DFT results

crystal & symmetry & system & functional & remark & result \\
\hline
tetragonal SrMg₂Ir₄Si₄ & #121 & -3% uniaxial strain along [100] & PET-MAD-S 1.6 (machine-learned potential) & - & E_strain 10.06 meV per atom; σ_uniaxial (tensile > 0) -5.933 GPa \\
BiTe & Fm-3m & -0.75% biaxial strain in the (001) plane & PET-OMat-S (machine-learned potential) & - & E_strain 0.980 meV per atom; mean in-plane stress σ_∥ (positive = tensile) -0.640 GPa \\
trigonal Zn₆STe₅ & #156 & -1.5% biaxial strain in the (10-10) plane & PET-OMat-S (machine-learned potential) & - & E_strain 3.265 meV per atom; mean in-plane stress σ_∥ (positive = tensile) -1.276 GPa \\
tetragonal Ti₂Fe₂Ir₂SnAl & #115 & -3% uniaxial strain along [110] & r2SCAN & doubtful & E_strain 7.616 meV per atom \\
double perovskite MgLa₂GeO₆ & - & -2% biaxial strain in the (0001) plane & r2SCAN & - & E_strain 11.52 meV per atom; mean in-plane stress σ_∥ (positive = tensile) -7.697 GPa \\
laitakarite (Bi₄Se₃) & - & -2.4% uniaxial strain along [0001] & rVV10 & - & E_strain 1.715 meV per atom; σ_uniaxial (tensile > 0) -0.734 GPa \\
rhombohedral CdZn₅S₆ & #146 & +4.5% uniaxial strain along [11-20], other dimensions held & PET-OMat-S+D3(BJ) (machine-learned potential) & - & E_strain 13.87 meV per atom; σ_uniaxial (tensile > 0) 4.699 GPa \\
orthorhombic GeSe & - & +0.75% uniaxial strain along [010] & r2SCAN+rVV10 & - & E_strain 0.254 meV per atom; σ_uniaxial (tensile > 0) 0.429 GPa \\